BLYP run on WAsBr, atomically thin sheet, +1% biaxial strain in its plane finished: lowest q = 0 optical phonon frequency ν_opt (minus sign if imaginary) = 120.7 cm^-1
DFT-PBEsol run on SnPbBa₂O₆ (Fm3̄m), at 6 GPa finished: unit-cell parameter a = 8.288 Å, ρ = 8.128 g/cm³, ⟨dNN⟩ = 2.217 Å, mean Pb-site bond distance (CN = 6) = 2.116 Å
DFT (r2SCAN) run on GaAlS3 (Cc), +1.5% biaxial strain in the (001) plane finished: volume = 22.4 Å^3/atom
PBE+SOC run on body-centered cubic Sr finished: density of states within about 0.2 eV of the Fermi energy = 1.160 states/eV per atom
DFT (r2SCAN) run on WC-type MoP, +3.6% biaxial strain in the (0001) plane, other dimensions held finished: density of states within about 0.2 eV of the Fermi energy = 0.466 states/eV per atom, ⟨vF⟩ = 5.374 10⁵ m/s, E_strain = 51.42 meV per atom, average in-plane stress (σxx + σyy)/2 (tensile > 0) = 14.87 GPa
DFT (LDA) run on antifluorite Na₂Se finished: arithmetic mean of the Voigt and Reuss shear moduli = 16.64 GPa, Hill Young's modulus EH = 41.82 GPa, elastic stiffness c11 = 50.39 GPa, elastic stiffness c12 = 17.80 GPa, elastic stiffness c44 = 16.87 GPa
DFT (LDA) run on VInP₂Br₂ (P6̄m2) finished: density of states within about 0.2 eV of the Fermi energy = 0.535 states/eV per atom
PBE+D3(BJ) run on MoW₃Se₈ (Pmm2), +3.6% uniaxial strain along [010] finished: unit-cell parameter a = 3.274 Å, unit-cell parameter b = 13.23 Å, lattice constant c = 5.672 Å, ρ = 8.643 g/cm³, ⟨dNN⟩ = 2.534 Å, minimum first-shell coordination distance d_min of W = 2.530 Å
WC run on hcp Co, +1.6% biaxial strain in the (0001) plane, other dimensions held (remark: doubtful) finished: ⟨vF⟩ = 3.472 10⁵ m/s
HSE06@PBE run on NaLaSn2O6 (P4/mmm) finished: calculated VBM–CBM gap = 2.92 eV
PBE+D3(BJ) run on K₂GeBr₆ (P2₁/c) finished: formation energy per atom = -1.32 eV atom⁻¹
DFT-PBEsol run on MoVO₅ (P4/n), +2.4% shear strain between [001] and [110] (remark: doubtful: the cells may differ in a second way, such as a distortion that only some of them made, so their differences needn't come from the stated change) finished: magnetization M = 0.09 μ_B/atom
WC run on SnCoNi₂ (F4̄3m) (remark: not the ground state) finished: density of states within about 0.2 eV of the Fermi energy = 1.370 states/eV per atom, ⟨vF⟩ = 2.058 10⁵ m/s, electron spin polarization in an energy window around EF = -51.20 %, max. atomic spin moment ms = 0.743 Bohr magnetons
DFT-PBE run on Cd₂Zn₂Se₃Te (Pmm2) finished: arithmetic mean of the Voigt and Reuss shear moduli = 18.98 GPa, Hill Young's modulus EH = 50.17 GPa, Voigt-Reuss-Hill Poisson ratio ν_VRH = 0.322, isotropic aggregate VP = 3.681 km/s, isotropic aggregate VS = 1.887 km/s
PET-OMat-S (machine-learned potential) run on ScNb2AsS4 (P-3m1) (remark: without LO-TO splitting) finished: maximum zone-center phonon frequency (no LO-TO splitting) = 421 cm^-1
DFT-PBEsol run on Co₃PtSiS₂ (R3̄m) finished: unit-cell parameter a = 4.866 Å, lattice constant c = 13.45 Å, ρ = 8.380 g/cm³, ⟨dNN⟩ = 2.263 Å, minimum first-shell coordination distance d_min of Co = 2.153 Å, maximum first-shell Co–neighbour separation r_max = 2.153 Å